Simulation summary

At the N12-SX level, K₂HfF₄BrCl (Cm, No. 8) (at p = 1.5 GPa) shows a computed minimum direct band gap of 6.721 eV.